First-principles data

amorphous SiO2/largely crystalline HfO2 stack with an Be–Mg oxide layer (50% Be, 50% Mg) at a total cation areal density of 10.9×10¹⁴ cm⁻² by r²SCAN (remark: a learned potential made the glass; this method failed its lab check) → Vth change -0.399 V, increase in stack thickness 1.904 Å, formation energy per cation from the crystalline oxide 0.263 eV
a-SiO2/largely crystalline HfO2 stack with a dipole layer of 75% Ge/25% Ti oxide by r²SCAN (remark: a learned potential made the glass) → Vth change -0.030 V, increase in stack thickness 2.646 Å, formation energy per cation from the crystalline oxide 0.326 eV